WC run on barium orthothiosilicate in Ama2, neutral S-on-Si antisite (SSi), 28-atom cell, chemical potentials of the pure elements (remark: doubtful: it includes the strain energy of another functional's geometry) finished: defect formation enthalpy ΔH_f = 3.91 eV
r²SCAN-L run on CoGa4Al in I4/mcm, neutral Ga-on-Al antisite, 24-atom cell, from the pure elements (remark: doubtful: it includes the strain energy of another functional's geometry) finished: defect formation enthalpy ΔH_f = 0.24 eV
LDA run on Au5Ag in Amm2, neutral vacancy on the Au sublattice (VAu) (site 3 of 5), Ag-rich environment, 36 atoms per supercell (remark: doubtful: it includes the strain energy of another functional's geometry) finished: defect formation enthalpy ΔH_f = 1.81 eV
r²SCAN run on AuAg14Zn in Amm2, neutral vacancy on the Ag sublattice (VAg) (site 5 of 7), 32-atom cell, chemical potentials of the pure elements finished: defect formation enthalpy ΔH_f = 0.79 eV
MS-B86bl run on LiCO2 in P21/c, neutral vacancy on the O sublattice (VO) (site 2 of 2), 32-atom cell, chemical potentials of the pure elements (remark: doubtful: it includes the strain energy of another functional's geometry) finished: defect formation enthalpy ΔH_f = 4.80 eV
GGA-PBEsol run on CaScPt2Al in I-4m2, neutral H interstitial (H(i)), 25-atom cell, chemical potentials of the pure elements finished: defect formation enthalpy ΔH_f = -0.11 eV
r²SCAN-L run on HfIn2 in P4/mmm, neutral C interstitial (C(i)), Hf-rich environment, 24 atoms per supercell (remark: doubtful: it includes the strain energy of another functional's geometry) finished: defect formation enthalpy ΔH_f = -0.34 eV
r²SCAN run on BaAlBO3F2 in P63/m, neutral vacancy on the Al sublattice (VAl), 48-atom cell, chemical potentials of the pure elements finished: defect formation enthalpy ΔH_f = 12.84 eV
r²SCAN+rVV10 run on Rb2CaThSe4 in P2/m, neutral vacancy on the Se sublattice (VSe) (next to 1 Ca and 2 Th), 32-atom cell, chemical potentials of the pure elements (remark: doubtful: it includes the strain energy of another functional's geometry) finished: defect formation enthalpy ΔH_f = 5.19 eV
SevenNet-0 (machine-learned potential) run on Mo2CrRuN4 in P3m1, neutral Cr-on-Mo antisite (CrMo) (site 2 of 2), 32-atom cell, chemical potentials of the pure elements finished: defect formation enthalpy ΔH_f = -0.65 eV
BLYP run on Mg3ZnIn2 in P4/mmm, neutral Mg-on-In antisite, 24-atom cell, from the pure elements (remark: doubtful: it includes the strain energy of another functional's geometry) finished: defect formation enthalpy ΔH_f = -0.17 eV
HSE run on Be2Hg5Te7 in Cm, neutral vacancy on the Te sublattice (VTe) (site 1 of 7), 42-atom cell, chemical potentials of the pure elements (remark: doubtful: it includes the strain energy of another functional's geometry) finished: defect formation enthalpy ΔH_f = 1.58 eV
vdW-DF3-opt2 run on Pt5Ni3Si8 in Pm, neutral Pt vacancy (site 1 of 5), 32-atom cell, from the pure elements (remark: doubtful: it includes the strain energy of another functional's geometry) finished: defect formation enthalpy ΔH_f = 1.78 eV
GGA-PBEsol run on BaPt2As2 in I4/mmm, neutral Pt vacancy (4-fold site), 30-atom cell, from the pure elements finished: defect formation enthalpy ΔH_f = 0.23 eV
GGA-PBEsol run on ordered Ba0.5Ca0.5SnO3 in Pmn21, neutral vacancy on the O sublattice (VO) (site 2 of 4), 40-atom cell, chemical potentials of the pure elements finished: defect formation enthalpy ΔH_f = 4.18 eV
SevenNet-0 (machine-learned potential) run on In3PAsSb in P-4m2, neutral In-on-As antisite, 24-atom cell, from the pure elements finished: defect formation enthalpy ΔH_f = 1.30 eV
SCAN run on MgRh2BiO6 in R3, neutral Rh-on-Bi antisite, 40-atom cell, from the pure elements (remark: doubtful: it includes the strain energy of another functional's geometry) finished: defect formation enthalpy ΔH_f = 0.65 eV
PET-OMat-S (machine-learned potential) run on Y4PtAu3 in Pmm2, neutral vacancy on the Y sublattice (VY) (next to 5 Au and 2 Pt), 32-atom cell, chemical potentials of the pure elements finished: defect formation enthalpy ΔH_f = 2.81 eV
GGA-PBEsol run on Zr4Sb2AsP in P-3m1, neutral Sb vacancy, 32-atom cell, from the pure elements finished: defect formation enthalpy ΔH_f = 3.51 eV
r²SCAN+rVV10 run on ScFe4Ga in F-43m, neutral vacancy on the Fe sublattice (VFe), 24-atom cell, chemical potentials of the pure elements (remark: doubtful: it includes the strain energy of another functional's geometry) finished: defect formation enthalpy ΔH_f = 1.42 eV
HSE run on Zr5GaSn2 in C2/c, neutral vacancy on the Zr sublattice (VZr) (6-fold site), 32-atom cell, chemical potentials of the pure elements (remark: doubtful: it includes the strain energy of another functional's geometry) finished: defect formation enthalpy ΔH_f = 2.41 eV
SCAN+rVV10 run on SnSi10C in Pm, neutral Si vacancy (site 1 of 10), 48-atom cell, from the pure elements (remark: doubtful: it includes the strain energy of another functional's geometry) finished: defect formation enthalpy ΔH_f = 3.11 eV
GGA-PBEsol run on Ca3Ir2B in C2/c, neutral Ca-on-Ir antisite (CaIr), 24-atom cell, chemical potentials of the pure elements finished: defect formation enthalpy ΔH_f = 2.57 eV
BLYP run on Ga4Al4NP7 in Cm, neutral O interstitial, 32-atom cell, from the pure elements (remark: doubtful: it includes the strain energy of another functional's geometry) finished: defect formation enthalpy ΔH_f = -1.78 eV
r²SCAN run on Ni7Sn in Fm-3m, neutral N interstitial, 32-atom cell, Sn-rich finished: defect formation enthalpy ΔH_f = 0.32 eV
r²SCAN run on CdGa4O7 in C2/c, neutral O interstitial, 24-atom cell, from the pure elements finished: defect formation enthalpy ΔH_f = 1.71 eV
TPSS run on Ra2MgSb2 in Ibam, neutral Sb vacancy, 30-atom cell, from the pure elements (remark: doubtful: it includes the strain energy of another functional's geometry) finished: defect formation enthalpy ΔH_f = 3.27 eV
r²SCAN+SOC run on AgIn2 in Fm-3m, neutral In vacancy, 24-atom cell, In-rich (remark: doubtful) finished: defect formation enthalpy ΔH_f = 1.05 eV
HSE run on Rh2PdZn9 in P4/mmm, neutral Zn vacancy (site 4 of 4), 48-atom cell, from the pure elements (remark: doubtful: it includes the strain energy of another functional's geometry) finished: defect formation enthalpy ΔH_f = 0.90 eV
TM run on ordered YHf0.5Zr0.5N2 in P2/m, neutral vacancy on the Y sublattice (VY) (site 1 of 2), 64-atom cell, chemical potentials of the pure elements (remark: doubtful: it includes the strain energy of another functional's geometry) finished: defect formation enthalpy ΔH_f = 3.35 eV
GGA-PBEsol run on PdCu5Zn6 in Cmmm, neutral C interstitial (C(i)), 36-atom cell, chemical potentials of the pure elements finished: defect formation enthalpy ΔH_f = 2.83 eV
GGA-PBEsol run on W3MoGe2Si6 in Pm, neutral Si vacancy (next to 1 Mo, 5 Si and 4 W), 24-atom cell, from the pure elements finished: defect formation enthalpy ΔH_f = 3.02 eV